{"formula": "CaAl2O4 (calcium monoaluminate)", "sg": "P2_1/m, no. 11", "case": "neutral O vacancy, in the oxygen-rich limit", "xc": "DFT-r2SCAN", "defect formation energy [eV]": 7.26}
{"formula": "CoGa4 intermetallic", "sg": "R-3m, no. 166", "xc": "r2SCAN+rVV10", "density [g/cm³]": 6.88, "energy above competing phases [meV/atom]": 86, "cohesive energy [eV/atom]": 3.49, "states at Fermi level [per eV per atom]": 0.33}
{"formula": "PbHg7Zn8S16 (lead mercury zinc sulfide)", "sg": "P1, no. 1", "case": "(01-1) slab", "xc": "DFT-r2SCAN", "remark": "perhaps lowered by a distortion", "surface energy [J/m²]": 0.34}
{"formula": "PrPd2Al intermetallic", "sg": "Pnma, no. 62", "case": "(001) slab", "xc": "RPBE", "remark": "on (001), next to Pr", "barrier to splitting gaseous H2 in RPBE [eV]": 0.16, "transition-state energy for splitting H2 in RPBE [eV]": 0.16}
{"formula": "Y2Al3Si4 (yttrium aluminum silicide)", "sg": "Cmce, no. 64", "case": "(101) slab", "xc": "DFT-r2SCAN", "work function [eV]": 4.03}
{"formula": "Ca8HfTi7O24 (calcium hafnium titanium oxide)", "sg": "I4/m, no. 87", "case": "(101) slab", "xc": "DFT-r2SCAN", "surface energy [J/m²]": 1.29}
{"formula": "Pb15CuS48", "sg": "Cm", "xc": "DFT-HSE06", "calculated least direct gap [eV]": 1.06}
{"formula": "Sm2Cu2Tl intermetallic", "sg": "P4/mbm, no. 127", "xc": "DFT-r2SCAN", "volume [Å³ per atom]": 22.2}
{"formula": "Be2Ge2SbP3", "sg": "C2, no. 5", "xc": "DFT-r2SCAN", "energy of formation [eV per atom]": -0.21}
{"formula": "Ga3SiCN3", "sg": "Pm, no. 6", "xc": "r2SCAN+rVV10", "density [g/cm³]": 5.50, "energy above competing phases [meV/atom]": 48, "cohesive energy [eV/atom]": 5.13}
{"formula": "Ti2NbPd intermetallic", "sg": "Fm-3m, no. 225", "case": "(331) slab", "xc": "DFT-r2SCAN", "surface energy [J/m²]": 2.19}
{"formula": "zinc-blende ZnTe", "xc": "DFT-HSE06", "calculated band gap [eV]": 2.15, "lab value": "band gap = 2.26 eV (bulk)"}